Simulation summary

compound  symmetry  system  functional  remark  result
rhombohedral Ti8C5  R-3m  +3% biaxial strain in the (0001) plane  GFN1-xTB (tight binding)  -  energy relative to the unstrained cell 22.01 meV/atom; mean in-plane stress, positive in tension 9.230 GPa
tetragonal MnFe3Ni12  P4/mmm  +1.6% biaxial strain in the (001) plane  SevenNet-0 (machine-learned potential)  -  energy relative to the unstrained cell 3.009 meV/atom; mean in-plane stress, positive in tension 2.635 GPa
monoclinic SnGe4SSe4  C2/m  +0.5% biaxial strain in the (001) plane  rev-vdW-DF2  -  energy relative to the unstrained cell 0.392 meV/atom; mean in-plane stress, positive in tension 0.542 GPa
orthorhombic Ti3MoSi4  Pmmm  -2.25% biaxial strain in the (010) plane, other dimensions held  PET-OMat-S (machine-learned potential)  -  energy relative to the unstrained cell 19.90 meV/atom; mean in-plane stress, positive in tension -10.33 GPa
Sr2ZrTiO6  I4/m  +1.5% biaxial strain in the (001) plane  rigid-ion Morse (force field)  -  energy relative to the unstrained cell 4.685 meV/atom; mean in-plane stress, positive in tension 3.747 GPa
trigonal GeSi3  P3m1  +2% biaxial strain in the (10-10) plane  GGA-PBEsol  -  energy relative to the unstrained cell 10.36 meV/atom; mean in-plane stress, positive in tension 3.745 GPa
sphalerite ZnTe  -  +1.5% biaxial strain in the (110) plane  GGA-PBE  -  energy relative to the unstrained cell 3.339 meV/atom; mean in-plane stress, positive in tension 1.268 GPa
monoclinic Zr2Mo5CrN8  P2/m  +1.2% biaxial strain in the (001) plane  PET-OMat-S (machine-learned potential)  -  energy relative to the unstrained cell 4.070 meV/atom; mean in-plane stress, positive in tension 5.087 GPa
orthorhombic SnGeO4  Pmn21  +1% biaxial strain in the (010) plane  PET-OMat-S (machine-learned potential)  -  energy relative to the unstrained cell 2.122 meV/atom; mean in-plane stress, positive in tension 2.998 GPa
gamma-GaSe  R3m  +2% biaxial strain in the (0001) plane, other dimensions held  optB88-vdW  -  energy relative to the unstrained cell 6.921 meV/atom; mean in-plane stress, positive in tension 2.001 GPa
monoclinic FeZn13  C2/m  -0.8% biaxial strain in the (001) plane  PET-OMAD-S (machine-learned potential)  -  energy relative to the unstrained cell 0.818 meV/atom; mean in-plane stress, positive in tension -1.193 GPa
monoclinic SiO2  C2  -1% biaxial strain in the (001) plane  GGA-PBE  -  energy relative to the unstrained cell 1.528 meV/atom; mean in-plane stress, positive in tension -1.179 GPa
orthorhombic HfSnS4  Cmmm  +2% biaxial strain in the (001) plane  PET-OMat-S (machine-learned potential)  -  energy relative to the unstrained cell 5.783 meV/atom; mean in-plane stress, positive in tension 1.929 GPa
hexagonal GaN  -  +1.2% biaxial strain in the (11-20) plane  GFN1-xTB (tight binding)  -  energy relative to the unstrained cell 2.284 meV/atom; mean in-plane stress, positive in tension 2.317 GPa
orthorhombic MgMnF4  Cmmm  +3% uniaxial strain along [010], other dimensions held  PET-OMat-S (machine-learned potential)  -  energy relative to the unstrained cell 5.260 meV/atom; uniaxial stress, positive in tension 4.298 GPa
trigonal LaAgOS  P3m1  +3.6% uniaxial strain along [1-100], other dimensions held  GGA-PBE  -  energy relative to the unstrained cell 10.02 meV/atom; uniaxial stress, positive in tension 3.741 GPa
orthorhombic W2PtNi  Pmmm  +0.5% biaxial strain in the (001) plane  PET-OMat-S (machine-learned potential)  -  energy relative to the unstrained cell 1.260 meV/atom; mean in-plane stress, positive in tension 2.710 GPa
CuAu-ordered Ga2SbAs  P-4m2  -0.5% biaxial strain in the (001) plane  r2SCAN+SOC  -  energy relative to the unstrained cell 0.410 meV/atom; mean in-plane stress, positive in tension -0.524 GPa
C14 Laves phase TiFe2  P63/mmc  -3% biaxial strain in the (0001) plane  EAM (force field)  -  energy relative to the unstrained cell 26.46 meV/atom; mean in-plane stress, positive in tension -11.16 GPa
trigonal In3GaN4  P3m1  +2.4% biaxial strain in the (10-10) plane  GFN1-xTB (tight binding)  -  energy relative to the unstrained cell 8.118 meV/atom; mean in-plane stress, positive in tension 3.257 GPa
rhombohedral WTeO6  R-3  +2% biaxial strain in the (0001) plane  PET-OMat-S (machine-learned potential)  -  energy relative to the unstrained cell 3.730 meV/atom; mean in-plane stress, positive in tension 2.289 GPa
orthorhombic PtNiAlAs  Pmn21  +1.5% biaxial strain in the (001) plane  PET-MAD-S 1.6 (machine-learned potential)  -  energy relative to the unstrained cell 2.268 meV/atom; mean in-plane stress, positive in tension 1.603 GPa
hexagonal BN  P-6m2  +3% biaxial strain in the (0001) plane, other dimensions held  optB88-vdW  -  energy relative to the unstrained cell 49.91 meV/atom; mean in-plane stress, positive in tension 28.32 GPa
trigonal Ge5Si3  P3m1  -1.2% biaxial strain in the (0001) plane  Tersoff (force field)  -  energy relative to the unstrained cell 3.893 meV/atom; mean in-plane stress, positive in tension -2.447 GPa
MgCdZn2O4  P3m1  -0.75% biaxial strain in the (0001) plane  MACE-MPA-0 (machine-learned potential)  -  energy relative to the unstrained cell 0.737 meV/atom; mean in-plane stress, positive in tension -1.190 GPa
trigonal GaAl2PAs2  P3m1  +2% biaxial strain in the (0001) plane, other dimensions held  GFN1-xTB (tight binding)  -  energy relative to the unstrained cell 8.167 meV/atom; mean in-plane stress, positive in tension 2.788 GPa
orthorhombic VRuO4  Cmmm  -1.2% uniaxial strain along [001]  r2SCAN meta-GGA  doubtful: it includes the strain energy of another functional's geometry  energy relative to the unstrained cell 0.536 meV/atom
trigonal HfSSe  P3m1  -3.6% biaxial strain in the (0001) plane, other dimensions held  MACE-MPA-0+D3(BJ) (machine-learned potential)  -  energy relative to the unstrained cell 30.97 meV/atom; mean in-plane stress, positive in tension -6.578 GPa
β-Ag2Se  -  +0.75% biaxial strain in the (001) plane  PET-MAD-S 1.6 (machine-learned potential)  -  energy relative to the unstrained cell 0.450 meV/atom; mean in-plane stress, positive in tension 0.498 GPa
trigonal Cd4Se3Te  P3m1  -3% uniaxial strain along [0001]  bond-order (force field)  -  energy relative to the unstrained cell 5.052 meV/atom; uniaxial stress, positive in tension -1.749 GPa
tetragonal KHF2  I4/mcm  +2.4% biaxial strain in the (110) plane, other dimensions held  PET-OMAD-S (machine-learned potential)  -  energy relative to the unstrained cell 2.997 meV/atom; mean in-plane stress, positive in tension 1.422 GPa
tetragonal GeO2  -  +1.5% biaxial strain in the (001) plane, other dimensions held  r2SCAN meta-GGA  -  energy relative to the unstrained cell 6.204 meV/atom; mean in-plane stress, positive in tension 7.365 GPa